Calculated properties

one tin atom incorporated on the silicon sublattice of NiSi at 3.3 Å below the Ni/Si-terminated (010) face, indexed with b < a < c by rev-vdW-DF2 => height of Sn relative to the top atomic plane of the clean surface -3.21 Å, off-site displacement of Sn 0.14 Å, nearest Sn–Ni separation 2.46 Å, nearest Sn–Si separation 2.82 Å, Bader effective charge of Sn 0.55 e, maximum displacement of the host atoms 0.30 Å